DFT results

PET-OMat-S (machine-learned potential) run on monoclinic Ge5SnSiC5 (Pm) (remark: doubtful: the cell and its end members may not have kept one structure) finished: energy of mixing from Ge5Si2C5 and Ge5Sn2C5 in the Pm structure = 89.24 meV/atom